Simulation summary

Mn2Se3 (space group R-3); r2SCAN+rVV10; largest atomic moment 4.09 μB; magnetisation 0.89 T; size of the spin polarisation at Fermi level 100 %; lead of parallel spins over the best other order 32 meV per magnetic atom
Zn3MnS4 (space group P3m1); r²SCAN; largest atomic moment 4.11 μB; magnetisation 0.00 T; lead of parallel spins over the best other order -134 meV per magnetic atom
VO2 (space group P-1); HSE (remark: the magnetic order is undecided); largest atomic moment 0.76 μB; magnetisation 0.34 T; lead of parallel spins over the best other order 0.0 meV per magnetic atom
V2CaO5 (space group Pmmn); r2SCAN+U; largest atomic moment 0.71 μB; magnetisation 0.00 T; lead of parallel spins over the best other order -15 meV per magnetic atom